| Formula | Space group | Theory | Result |
|---|---|---|---|
| Th2Ag | I4/mmm | r²SCAN | mass per unit volume 10.95 g cm⁻³; atomisation energy per atom 4.92 eV/atom; Fermi-level density of states 0.771 per eV per atom |
| Sr(OH)F | Pmn21 | r²SCAN | mass per unit volume 3.52 g cm⁻³; decomposition energy ΔEd (compound minus competing phases) 41 meV atom⁻¹; atomisation energy per atom 4.74 eV/atom |